[r²SCAN+rVV10] rhombohedral Al2B4N5As (space group No. 146), neutral nitrogen vacancy defect (v(N)) (site 2 of 3), 48-atom host supercell, chemical potentials taken from the elemental phases: defect formation enthalpy ΔH_f = 5.2 eV
[r²SCAN+SOC] YNi4In (space group F-43m), neutral N interstitial, 24-atom cell, from the pure elements: defect formation enthalpy ΔH_f = 0.6 eV
[HSE06] triclinic Ge15C (space group No. 1), neutral germanium vacancy defect (v(Ge)) (site 2 of 15), in the germanium-rich limit, using a cell of 32 atoms (remark: doubtful: it includes the strain energy of another functional's geometry): defect formation enthalpy ΔH_f = 3.2 eV
[HSE06] triclinic CuLaSrTe3 (space group No. 2), neutral strontium vacancy defect (v(Sr)), 36-atom host supercell, chemical potentials taken from the elemental phases (remark: doubtful: it includes the strain energy of another functional's geometry): defect formation enthalpy ΔH_f = 5.4 eV